First-principles data

compound, symmetry, system, theory, mean atomic volume [Å³ per atom]
InSH, P-6m2, -, PET-OMAD-S (machine-learned potential), 14.2
Hg3Pb2S6Sn, #156, -, LDA, 21.8
F2Kr, #225, -, r2SCAN+D3(BJ), 18.1
CdSSnTe, #8, P = 3 GPa, PET-OMat-S (machine-learned potential), 25.5